Computed values

[r²SCAN+rVV10] Ca2MgAg4Ga3 in No. 115: average volume per atom = 21 A^3/atom
[G0W0+BSE] YGa3B4O12 in No. 155, under 16 GPa: binding energy Eb of the lowest-energy direct exciton = 0.984 eV, refractive index at 589 nm including excitonic effects = 1.829
[WC] Sr2Lu2O5 in No. 123 (remark: doubtful): harmonic average of the effective mass of holes over crystal directions = 1.553 m_e
[DFT-PBEsol] LaIr2Zn2 in No. 139: density of states N(E) averaged over approximately EF ± 0.2 eV = 0.447 states/eV per atom
[DFT-PBEsol] B2 TaRu: density of states N(E) averaged over approximately EF ± 0.2 eV = 1.525 states/eV per atom, mean Fermi speed = 3.357 10⁵ m/s
[DFT-r2SCAN] matlockite-type GdOCl, -3% axial strain in the [001] direction: largest atomic spin magnetic moment = 6.755 Bohr magnetons, total energy per atom referenced to zero strain = 3.344 meV/atom, axial stress under uniaxial loading (tensile positive) = -1.989 GPa
[DFT-PBEsol] In2SiSTe2 in No. 156 (remark: doubtful: it relaxed to a cell whose proportions differ from the given one's by over 8%): density of states N(E) averaged over approximately EF ± 0.2 eV = 0.420 states/eV per atom
[mBEEF] CuZrP2 in No. 129, under 3 GPa: density of states N(E) averaged over approximately EF ± 0.2 eV = 0.303 states/eV per atom